Hg₃GaOF₇ in P3m1, No. 156 | r2SCAN+D4 | theoretical band gap Eg 1.7 eV
TlPb2InS4 in Cmmm | derived from perturbation theory for the dielectric response (r2SCAN) | highest principal index of refraction 3.51 | average Born effective charge of In 4.25 e
cesium lanthanum oxide (CsLaO₂) in P6₃/mmc, No. 194 | DFT-HSE06 | heat of formation -2.6 eV atom⁻¹
CaTeI in P2₁/c, No. 14 | r2SCAN+rVV10 | volume per atom 33 Å^3/atom